r2SCAN meta-GGA gives tetragonal NaYF4 (space group P4/nbm) a D_calc of 3.96 g cm⁻³ and a cohesion energy of 5.43 eV atom⁻¹. In the lab, NaYF4 (β, fluorite structure, Fm-3m) shows a density of 3.87 g/cm³ (298 K).